| crystal | system | functional | remark | ¹⁷O QCC (C_Q) [MHz] |
|---|---|---|---|---|
| melt-quenched amorphous InGaZnO4 (quench rate 3 K/ps) | O atom (bonded to 1 In, 1 Ga and 2 Zn; 2.56 Å from the defect) at an O vacancy holding one H (charge -1; as H on metal; the missing O was bonded to 1 In, 1 Ga and 1 Zn; nearest metals In at 1.7 Å, Ga at 1.8 Å, Zn at 2.1 Å, Zn at 2.8 Å and Ga at 3.1 Å) | LAK on r2SCAN geometries | such values missed their lab check; a learned potential made the glass; metals trap two of the electrons, and in HSE06 such forms are almost never as stable as charge +1 | -3.02 |